DFT results

LiAlMo2O8 (P-1), Ta substituting for Mo (site 1 of 2), 1 in 8 | DFT-PBEsol (remark: doubtful: the cell isn't fully relaxed) | total magnetic moment per cell: 1 Bohr magnetons | largest single-site spin moment (m$_{max}$): 0.423 Bohr magnetons
half-Heusler TmPtSb | WC | density of states within about 0.2 eV of the Fermi energy: 5.660 states/eV per atom | mean magnitude of the group velocity on the Fermi surface: 0.485 10⁵ m/s | DOS spin polarization near E$_F$: -91.65 % | largest single-site spin moment (m$_{max}$): 1.498 Bohr magnetons
Y2Rh3Si (P63/mmc), (10-10) surface, 4.7 Å film | optB88-vdW (remark: doubtful: it includes the strain energy of another functional's geometry) | surface energy per unit area: 1.8 J/m2
tetragonal Mo$_5$Si$_3$, germanium-for-silicon substitution (next to 8 Mo and 2 Si), 1 out of 18 | DFT (LDA) | density of states within about 0.4 eV of the Fermi energy: 0.651 states/eV per atom
InNbO$_3$ (No. 148), 2D sheet, N = 2 layers | rVV10 | valence band maximum below the vacuum level: 4.5 eV
A15 V$_3$Pd, hafnium-for-palladium substitution, 1 out of 8 | DFT-HSE06 | density of states within about 0.4 eV of the Fermi energy: 0.729 states/eV per atom
ZrCo$_4$P$_2$ (No. 136), neutral zirconium vacancy, calculated in a cell of 28 atoms | DFT-PBEsol | average outward movement of the atoms coordinating the defect site: -0.020 Å | maximum atomic displacement in the host lattice: 0.187 Å
Ba2LaRuO6 (P-1, No. 2), neutral barium self-interstitial (Ba_{i}), 30 atoms/cell | TASK (remark: not the ground state) | total magnetic moment per cell: 6.998 Bohr magnetons | largest single-site spin moment (m$_{max}$): 1.853 Bohr magnetons
YInN$_2$ (No. 47) | SevenNet-l3i5 (machine-learned potential) | formation energy per atom: -0.7 eV atom⁻¹
RhGaO4 (I41md), (110) surface, 11.2 Å film | HISS | valence band maximum below the vacuum level: 8.7 eV
AuI (No. 70), chlorine-for-iodine substitution, 1 out of 16 | MACE-MPA-0 (machine-learned potential) (remark: doubtful: it includes the strain energy of another functional's geometry) | ΔE$_{sub}$: -0.2 eV
In$_6$GaTe$_4$Se$_3$ (No. 8) | DFT-r2SCAN | density of states within about 0.4 eV of the Fermi energy: 0.387 states/eV per atom
(11-20)-oriented ordered Cd$_{0.6}$Hg$_{0.2}$Zn$_{0.2}$S surface (No. 160), 6.1 Å slab | SOGGA | calculated smallest valence-to-conduction band gap at the same k-point: 1.593 eV
Pt$_5$NiAl$_9$ (No. 156), neutral nickel-on-aluminum antisite (site 3 of 9), calculated in a cell of 45 atoms | DFT-PBEsol | density of states within about 0.4 eV of the Fermi energy: 0.269 states/eV per atom
La$_2$Pd$_2$Ge, (100)-oriented slab, ~11 Å thick, indexed on the ordered crystal's axes, outermost La replaced by Y | DFT-PBEsol | density of states within about 0.2 eV of the Fermi energy: 0.600 states/eV per atom
Zr$_6$IrSb$_2$ (No. 157), neutral antimony vacancy, calculated in a cell of 27 atoms | DFT (LDA) | density of states within about 0.4 eV of the Fermi energy: 0.995 states/eV per atom
Ru4Rh3 (P63/m) | DFT (LDA) | density of states within about 0.4 eV of the Fermi energy: 1.028 states/eV per atom
Y$_6$MnSn$_2$, (10-10)-oriented slab, ~14 Å thick, indexed on the ordered crystal's axes, outermost Sn replaced by Pb | HSE12 | WF: 3.1 eV
Ru$_4$Co$_4$Cu$_8$Al$_{15}$Cd (No. 107) | SCAN | density of states within about 0.4 eV of the Fermi energy: 0.306 states/eV per atom | DOS spin polarization near E$_F$: -4.77 % | largest single-site spin moment (m$_{max}$): 0.700 Bohr magnetons
La$_2$Ir$_4$CoAs$_3$ (No. 115), neutral iridium vacancy (site 1 of 3), calculated in a cell of 30 atoms | PBEsol+DMFT | long-time d-shell moment in the paramagnet (maximum over sites): 1.652 Bohr magnetons | largest unscreened (instantaneous) d-shell local moment: 1.902 Bohr magnetons
SiTe$_2$ (No. 15) | r2SCAN+D4 | calculated bandgap energy: 0.4 eV
Lu$_3$InO$_6$ (No. 148) | DFT-PBEsol (remark: doubtful) | hole conductivity effective mass (directional harmonic mean): 2.665 m₀
(10-10)-oriented Ca$_2$PdAl$_3$ surface (No. 194), 14.5 Å slab | DFT-r2SCAN | calculated bandgap energy: 0.0 eV
CrPd3Cu3, (0001) film, about 11 Å thick (on the ordered crystal's own axes), with Mn for the outermost Cr | DFT-HSE06 | calculated bandgap energy: 0.0 eV